First-principles data

Mn at the (21-31) twin GB in Ru (hcp), on Ru sites, solute coverage 1.07 atoms/nm²; LDA + Landauer transport (remark: the same calculation in r2SCAN missed its lab check on pure metals' clean boundaries; what a magnetic solute adds depends strongly on the functional; may not be converged); AR_↑: 1.53 fΩ m²; spin-down resistance-area product: 1.56 fΩ m²